DFT (r2SCAN) run on Cu2HgGe0.133Sn0.867S4 (space group I-42m, no. 121), statistically disordered mixed crystal finished: enthalpy of formation = -0.38 eV/atom
hybrid DFT (HSE06) run on C11H16Cl3N5Pd (space group P-1), S on Cl's site, site 2i at 0.05 0.89 0.79 finished: acceptor ionization energy (0/−) = 2.27 eV, (0/−) acceptor level below the conduction band = 1.59 eV
r2SCAN with HSE06 band edges run on La6WO12 (space group R-3), O vacancy, site 18f at 0.04 0.81 0.4, in the growth that favours it most (remark: further charges may be stable) finished: formation energy with the Fermi level at midgap = -0.45 eV
r2SCAN with HSE06 band edges run on Ga2MgBa2P4 (space group C2/m, no. 12), Ba-on-Mg antisite (Ba_{Mg}) (remark: further charges may be stable) finished: (2+/0) transition level above the valence band = 0.48 eV, (2+/0) transition level below the conduction band = 0.43 eV